Zr2CN (No. 123); PET-OMat-S (machine-learned potential); volume: 12.6 Å³ per atom
MnCo7 (No. 123); MEAM (force field); elastic constant C44: 98.56 GPa
AlB7N7P (No. 44); PBE+D3(BJ); computed band gap: 0.00 eV
FeCoMn2 (Fm-3m); DFT (PBE); density of states within about 0.2 eV of the Fermi level: 0.922 states/eV per atom; mean Fermi velocity: 2.677 10⁵ m/s; spin polarisation near the Fermi level: 76.83 %; largest spin moment on one atom: 2.296 μB
VHfCN (No. 160); MACE-MPA-0 (machine-learned potential); volume: 10.5 Å³ per atom
vacancy-ordered double perovskite Cs2PtI6, (001) in-plane biaxial strain of +2.4%; DFT (r2SCAN); energy relative to the unstrained cell: 1.936 meV/atom; mean in-plane stress, positive in tension: 0.292 GPa
BaMn2Sb2 (No. 139), -2.4% uniaxial strain parallel to [110]; MACE-MPA-0 (machine-learned potential) (remark: not the ground state); energy relative to the unstrained cell: 2.061 meV/atom; uniaxial stress, positive in tension: -1.058 GPa
ordered HgS0.2Te0.8 (No. 8), with the lattice vectors of Cd5STe4; DFT-LDA (remark: doubtful); density of states within about 0.2 eV of the Fermi level: 0.043 states/eV per atom
tetragonal BaO2 (No. 139); DFT (PBEsol) (remark: doubtful); birefringence (extraordinary less ordinary index): 0.078
V2CrTa3C6 (No. 12); DFT (PBE); net moment: 0.12 μB per atom
ordered Zr0.6Ti0.4O2 (No. 139); DFT (PBE); lattice constant a: 3.545 Å; lattice constant c: 25.09 Å; density: 5.577 g/cm³; mean distance to the nearest neighbour: 2.158 Å; shortest distance from Zr to its first shell of neighbours: 2.191 Å; longest distance from Zr to its first shell of neighbours: 2.193 Å
Ge3Si5 (Cmm2); DFT (r2SCAN); volume: 21.0 Å³ per atom
theta-TaN (No. 187); DFT (PBE); lowest optical phonon at the zone centre (negative if imaginary): 511.7 cm⁻¹
AlGa3SbP3 (No. 160); DFT (PBE); mean electron mass: 0.10 electron masses
Au2PbGeSe4 (No. 82); RPBE; energy of formation: -0.10 eV per atom
ordered Mg0.25Zn0.75S (No. 156); DFT (PBEsol); density: 3.617 g/cm³; mean distance to the nearest neighbour: 2.332 Å; lattice constant a: 3.831 Å; lattice constant c: 12.59 Å; mean distance from the Mg site to its 4 nearest neighbours: 2.408 Å